DFT results

amorphous InGaZnO₄ cooled from the melt at 270 K/ps, O atom (bonded to 3 In and 1 Zn at 1.89 to 2.32 Å), defect-free, melt-quenched sample 4 | HSE06 on r²SCAN geometries (remark: such values missed their lab check; a learned potential made the glass) | ¹⁷O quadrupole coupling constant (C_Q): 2.69 MHz